{"formula": "HCl + In(OH)₂(NHInF₂(H₂O))(H₂O) → In(OH)₂(NH₂)(H₂O) + InF₂Cl(H₂O) in aqueous solution", "case": "un-ionized molecules at 1 M in pure water, without explicit solvation", "xc": "PBE0-D3(BJ)/SMD//B3LYP-D4", "remark": "checked against only a few measurements", "Gibbs energy of reaction at 25 °C [kJ/mol]": -66.9}
{"formula": "aqueous-phase reaction HF + Si(CH₃)₃(OSi(OH)₃) → Si(OH)(CH₃)₃ + SiF(OH)₃", "case": "un-ionized molecules at 1 M in pure water, without explicit solvation", "xc": "ωB97M-V/C-PCM//B3LYP-D4", "remark": "checked against only a few measurements", "Gibbs energy of reaction at 25 °C [kJ/mol]": -26.0}
{"formula": "formation of H₂SO₄ and SiH₂(OH)(SiH₃) from S(O)₂(OH)(OOH) and Si₂H₆ in aqueous solution", "case": "un-ionized molecules at 1 M in pure water, without explicit solvation", "xc": "ωB97M-V/SMD//B3LYP-D4", "remark": "checked against only a few measurements", "Gibbs energy of reaction at 25 °C [kJ/mol]": -428.3, "electronic energy of reaction [kJ/mol]": -434.9}
{"formula": "aqueous reaction H3PO4 + Y(OH)2(OYF2(H2O))(H2O) → YF2(OP(O)(OH)2)(H2O) + Y(OH)3(H2O)", "case": "un-ionized molecules at 1 M in pure water, without explicit solvation", "xc": "ωB97M-V/SMD//B3LYP-D4", "remark": "checked against only a few measurements", "Gibbs energy of reaction at 25 °C [kJ/mol]": -25.3, "electronic energy of reaction [kJ/mol]": -21.8}
{"formula": "formation of SiH(OH)₂(ONH₂) and GeH₄ from NH₂OH and SiH(OH)₂(GeH₃) in aqueous solution", "case": "un-ionized molecules at 1 M in pure water, without explicit solvation", "xc": "ωB97M-V/SMD//B3LYP-D4", "remark": "checked against only a few measurements", "Gibbs energy of reaction at 25 °C [kJ/mol]": -100.0, "electronic energy of reaction [kJ/mol]": -96.2}
{"formula": "the aqueous reaction Si(CH3)2(OSiH3)(CH=CH2) + H2O → Si(OH)(CH3)2(CH=CH2) + SiH3(OH)", "case": "undissociated molecules at 1 mol/L in pure water, no explicit solvent", "xc": "ωB97M-V/SMD//B3LYP-D4", "remark": "checked against only a few measurements", "Gibbs energy of reaction at 25 °C [kJ/mol]": 8.2, "electronic energy of reaction [kJ/mol]": 22.0}
{"formula": "formation of SiH₃(OH) and HfF(OH)(OSiH₃)₂ from HF and Hf(OH)(OSiH₃)₃ in aqueous solution", "case": "un-ionized molecules at 1 M in pure water, without explicit solvation", "xc": "ωB97M-V/C-PCM//B3LYP-D4", "remark": "checked against only a few measurements", "Gibbs energy of reaction at 25 °C [kJ/mol]": -28.4}
{"formula": "formation of H₂SO₄ and Si(OH)₂(SiH₃)₂ from S(O)₂(OH)(OOH) and SiH(OH)(SiH₃)₂ in aqueous solution", "case": "un-ionized molecules at 1 M in pure water, without explicit solvation", "xc": "ωB97M-V/SMD//B3LYP-D4", "remark": "checked against only a few measurements", "Gibbs energy of reaction at 25 °C [kJ/mol]": -453.2, "electronic energy of reaction [kJ/mol]": -461.0}
{"formula": "aqueous conversion of Si(OH)₃(OCH₂CH₃) and H₃PO₄ into CH₃CH₂OH and Si(OH)₃(OP(O)(OH)₂)", "case": "un-ionized molecules at 1 M in pure water, without explicit solvation", "xc": "ωB97M-V/SMD//B3LYP-D4", "remark": "checked against only a few measurements", "Gibbs energy of reaction at 25 °C [kJ/mol]": -2.0, "electronic energy of reaction [kJ/mol]": -9.5}
{"formula": "formation of GeH₃(OH) and GeCl(OH)(OGeH₃)₂ from HCl and Ge(OH)(OGeH₃)₃ in aqueous solution", "case": "un-ionized molecules at 1 M in pure water, without explicit solvation", "xc": "ωB97M-V/SMD//B3LYP-D4", "remark": "checked against only a few measurements", "Gibbs energy of reaction at 25 °C [kJ/mol]": -31.8, "electronic energy of reaction [kJ/mol]": -28.7}
{"formula": "aqueous reaction Si(NH2)3(NHSi(OH)3) + H3PO4 → Si(NH2)4 + Si(OH)3(OP(O)(OH)2)", "case": "un-ionized molecules at 1 M in pure water, without explicit solvation", "xc": "DLPNO-CCSD(T)/CBS//B3LYP-D4 plus ωB97M-V/SMD solvation", "remark": "checked against only a few measurements", "Gibbs energy of reaction at 25 °C [kJ/mol]": -26.9}
{"formula": "aqueous-phase reaction HF + SiF₃(N(CH₃)₂) → CH₃(NHCH₃) + SiF₄", "case": "un-ionized molecules at 1 M in pure water, without explicit solvation", "xc": "ωB97M-V/C-PCM//B3LYP-D4", "remark": "checked against only a few measurements", "Gibbs energy of reaction at 25 °C [kJ/mol]": -52.4}